1. α-cristobalite SiO₂(101) surface with 4.9 single silanol groups per nm², band of the symmetric B-O stretch of OH bonded to B (mixed with the Si-O stretch of O bonded to B and Si; motion of the slab's own bonds; one mode per cell) at the reacting site before the step B-O-H* + Hf(NMe2)4 → B-O-Hf(NMe2)3* + HNMe2 (earlier: BCl3 binds at O-H and loses Cl as HCl, then H2O replaces the grafted group's Cl with OH, releasing HCl (twice)), 1.6 nm² supercell: r²SCAN+rVV10 (remark: less sure, as it couples to atoms that were held) share of the named motion in the band 29 %